Calculations on V_O+NH near the interface of amorphous SiO2 on amorphous InGaZnO4 (5.6 Å from interface 1 on the amorphous SiO2 side) with HSE06 (remark: one site in one model; this method missed its lab check) yield a Fermi level above the amorphous InGaZnO4 VBM at which charge states +2 and +1 have equal formation energy of 0.84 eV and a Fermi level above the amorphous InGaZnO4 VBM at which charge states +1 and 0 have equal formation energy of 1.34 eV.

Calculations on a Ga vacancy with added H near the interface of amorphous Al2O3 on amorphous InGaZnO4 (2.2 Å into the amorphous InGaZnO4 from interface 1) with TASK (remark: one site in one model; a metastable level in HSE06; the passivant doesn't stay bonded at the defect; includes a wider rearrangement of the stack; its depth differs with its charge; the same calculation in HSE06 missed its lab check) yield a Fermi level above the amorphous InGaZnO4 VBM at which charge states +2 and +1 have equal formation energy of 1.20 eV.